First-principles data

Task: estimate the SevenNet-0 (machine-learned potential) result for tetragonal CsCuF<sub>3</sub>(100) [P4/mbm] (12.9 Å film).
Answer: surface energy 0.16 J/m²

Task: estimate the r2SCAN+D3(BJ) result for a Si-on-As substitution in orthorhombic InAsS<sub>3</sub> [Pnma] (1 in 8) (remark: doubtful).
Answer: net spin moment of the cell 0.333 μB and largest spin moment on one atom 0.037 μB